Q: What does DD-RSH-CAM give for Y on the Zr site (YZr) in HZO (HfZrO4) (P21) (an ordered alloy) (remark: this method missed its lab check)?
A: The most positive stable charge state is 1 e and the lowest stable charge state q is -1 e.

Q: What does r²SCAN+rVV10 with HSE06 band edges give for Sb on the Se site (SbSe) in wurtzite cadmium selenide (P63mc) (remark: a charge may not be stable; a further charge may be stable; this method missed its lab check)?
A: The most positive stable charge state is 3 e.

Q: What does DD-RSH-CAM give for Er on the Si site (ErSi) in 4H-silicon carbide (P63mc) (on the 2a site with 4 C neighbours at a mean 1.88 Å) (remark: this method missed its lab check)?
A: The most positive stable charge state is 1 e and the lowest stable charge state q is -1 e.

Q: What does hybrid DFT (HSE06) give for Al on the Zr site (AlZr) in ferroelectric orthorhombic zirconia (remark: not checked against measurements)?
A: The most positive stable charge state is 1 e and the lowest stable charge state q is -1 e.

Q: What does hybrid DFT (HSE06) give for interstitial B in rhombohedral YOF (R-3m) (remark: a lower state may be missing; this method missed its lab check)?
A: The most positive stable charge state is 3 e and the lowest stable charge state q is -3 e.

Q: What does r²SCAN with HSE06 band edges give for F on the O site (FO) in alpha-tellurium dioxide (P41212) (remark: this method missed its lab check)?
A: The most positive stable charge state is 1 e and the lowest stable charge state q is -1 e.

Task: estimate the hybrid DFT (HSE06) result for P on the Te site (PTe) in rhombohedral antimony telluride (R-3m) (on the 6c site with 3 Sb neighbours at a mean 3.00 Å) (remark: this method missed its lab check).
Answer: most positive stable charge state 0.00 e and lowest stable charge state q -1 e

Task: estimate the DD-RSH-CAM result for Sn on the P site (SnP) in zinc-blende indium phosphide (F-43m) (remark: a charge may not be stable; this method missed its lab check).
Answer: most positive stable charge state 2 e and lowest stable charge state q -1 e

Task: estimate the r²SCAN+rVV10 with HSE06 band edges result for a Zn interstitial (Zn_i) in 2H-molybdenum disulfide (remark: a further charge may be stable; a lower state may be missing).
Answer: most positive stable charge state 2 e and lowest stable charge state q 0.00 e

Task: estimate the hybrid DFT (HSE06) result for Bi on Al's site in InAl7N8 (Cm) (an ordered alloy, on the 2a site with 4 N neighbours at a mean 1.91 Å).
Answer: most positive stable charge state 2 e and lowest stable charge state q -1 e

Task: estimate the r²SCAN with HSE06 band edges result for Pb on the Si site (PbSi) in alpha-silicon nitride (on the 6c site with 4 N neighbours at a mean 1.74 Å).
Answer: most positive stable charge state 0.00 e and lowest stable charge state q -2 e

Q: What does hybrid DFT (HSE06) give for a N interstitial (N_i) in ferroelectric lithium tantalate (remark: a lower state may be missing; a further charge may be stable; this method missed its lab check)?
A: The most positive stable charge state is 3 e and the lowest stable charge state q is -3 e.

Task: estimate the r²SCAN with HSE06 band edges result for Li on the Si site (LiSi) in disilicon dinitride oxide (Si2ON2) (Cmc21).
Answer: most positive stable charge state 3 e and lowest stable charge state q -3 e

Q: What does hybrid DFT (HSE06) give for a Cl interstitial (Cl_i) in rutile titanium dioxide (P42/mnm) (remark: a lower state may be missing; the guest may have taken a host atom's site; this method missed its lab check)?
A: The most positive stable charge state is 1 e and the lowest stable charge state q is -1 e.

Task: estimate the r²SCAN with HSE06 band edges result for As on the Ga site (AsGa) in GaAl7N8 (Cm) (an ordered alloy).
Answer: most positive stable charge state 2 e and lowest stable charge state q -2 e

Q: What does hybrid DFT (HSE06) give for Ge on the Al site (GeAl) in magnesium aluminate spinel (Fd-3m) (remark: this method missed its lab check)?
A: The most positive stable charge state is 1 e and the lowest stable charge state q is -1 e.